Crystal	Symmetry	Case	Theory	Remark	Theoretical widest gap near the Fermi level [eV]	Theoretical gap between filled and empty levels [eV]
CsMg4Bi3	P4/mmm	-	GW (G₀W₀@r2SCAN)	-	1.052	1.052
CdZn5SeTe5	P3m1	-	r2SCAN50	-	4.251	4.251
SrLa2ZrO6	R3	neutral antisite strontium on the lanthanum sublattice (site 1 of 2), supercell of 70 atoms	RS-DDH	doubtful: the k-mesh, or the interpolation on it, may be too coarse	5.465	0.795
CoSb2O3Br2	-	lead dopant on an antimony site in a sheet, doped with 12.5% lead	vdW-DF2	not the ground state	0.769	0.000